First-principles data

Task: estimate the M11 result for CsMgH3 (R-3m).
Answer: calculated maximum gap around the Fermi energy 9.075 eV and calculated electronic gap between occupied and empty levels 9.075 eV

Q: What does LDA give for a neutral native fluorine interstitial ($\mathrm{F_{i}}$) in CsRbTeF$_6$ (P3) (27-atom cell)?
A: The calculated maximum gap around the Fermi energy is 3.854 eV and the calculated electronic gap between occupied and empty levels is 0.264 eV.

Task: estimate the DD-RSH-CAM result for Mg$_3$Cd$_2$HgS$_6$ (Cm).
Answer: calculated maximum gap around the Fermi energy 3.241 eV and calculated electronic gap between occupied and empty levels 3.241 eV

Q: What does HSE06 give for copper substituting for silver (CuAg) in AgAs$_2$ (P2$_1$/c) (1 in 8)?
A: The calculated maximum gap around the Fermi energy is 0.975 eV and the calculated electronic gap between occupied and empty levels is 0.975 eV.

Q: What does HSE06 give for a neutral Zn vacancy (site 1 of 2) in Mg3Zn3S5Se (Cm) (36-atom cell)?
A: The calculated maximum gap around the Fermi energy is 2.306 eV and the calculated electronic gap between occupied and empty levels is 2.306 eV.

Task: estimate the BEEF-vdW result for sulfur substituting for oxygen ($\mathrm{S_{O}}$) (site 1 of 2) in Ca$_5$VO$_6$ (C2/m) (1 in 24) (remark: not the ground state).
Answer: calculated maximum gap around the Fermi energy 0.939 eV and calculated electronic gap between occupied and empty levels 0.939 eV

Task: estimate the HISS result for AlIn17As18 (R3m).
Answer: calculated maximum gap around the Fermi energy 0.840 eV and calculated electronic gap between occupied and empty levels 0.840 eV

Task: estimate the HSE06 result for oxygen substituting for chlorine (OCl) in K$_3$YCl$_6$ (R$\bar{3}$) (1 in 24).
Answer: calculated maximum gap around the Fermi energy 3.417 eV, calculated electronic gap between occupied and empty levels 3.417 eV, M$_{tot}$ per cell 1 μB and largest single-site spin moment (m$_{max}$) 0.877 μB

Task: estimate the LDA result for Ag$_4$BC$_{23}$F$_{20}$ (Imm2).
Answer: calculated maximum gap around the Fermi energy 2.189 eV and calculated electronic gap between occupied and empty levels 0.101 eV

Task: estimate the B1WC result for isokite (CaMgPO$_4$F).
Answer: calculated maximum gap around the Fermi energy 7.375 eV and calculated electronic gap between occupied and empty levels 7.375 eV

Q: What does DD-PBE0 give for nitrogen substituting for oxygen (NO) (site 1 of 24) in K$_4$H$_4$Se$_2$Mo$_5$O$_{23}$ (C2) (1 in 46)?
A: The calculated maximum gap around the Fermi energy is 5.360 eV, the calculated electronic gap between occupied and empty levels is 5.360 eV, the M$_{tot}$ per cell is 1 μB and the largest single-site spin moment (m$_{max}$) is 0.323 μB.

Task: estimate the r2SCANh result for a neutral oxygen vacancy (VO) (site 2 of 2) in YScO$_3$ (R3) (30-atom cell).
Answer: calculated maximum gap around the Fermi energy 3.339 eV and calculated electronic gap between occupied and empty levels 1.633 eV
When YScO3 (phase not stated) is measured, the band gap is 5.8 eV (film, co-sputtered on Ge).

Q: What does r2SCAN+D3(BJ) give for Ta substituting for Cu in Cu2ZnSiS4 (Pmn21) (12.5% Ta)?
A: The calculated maximum gap around the Fermi energy is 0.788 eV and the calculated electronic gap between occupied and empty levels is 0.000 eV.
In the lab, undoped Cu2ZnSiS4 (orthorhombic wurtz-stannite, Pmn21) shows an optical gap of 3.25 eV (optical band edge).

Task: estimate the TPSS result for a neutral native arsenic interstitial ($\mathrm{As_{i}}$) in InAl$_2$NAs$_2$ (I$\bar{4}$m2) (30-atom cell).
Answer: calculated maximum gap around the Fermi energy 0.396 eV and calculated electronic gap between occupied and empty levels 0.000 eV

Task: estimate the evGW0@PBEsol result for Ga$_2$TaSbO$_8$ (Cmmm).
Answer: calculated maximum gap around the Fermi energy 3.767 eV and calculated electronic gap between occupied and empty levels 3.767 eV

Q: What does HSE06 give for neutral sulfur on the tin site (SSn) (next to 2 S and 4 Te) in Sn$_3$Ge$_3$STe$_5$ (P1) (24-atom cell)?
A: The calculated maximum gap around the Fermi energy is 0.324 eV and the calculated electronic gap between occupied and empty levels is 0.000 eV.